First-principles data

a coherent, periodic (110) multilayer of perovskite-phase SrTiO<sub>3</sub> and CaTiO<sub>3</sub> (1 and 3 cation planes in turn, stress-free) was studied in DFT-PBEsol (remark: not checked against measurements), where its excess energy over a mechanical mixture of 0.25 perovskite SrTiO<sub>3</sub> and 0.75 perovskite CaTiO<sub>3</sub> equals 42.1 meV per formula unit.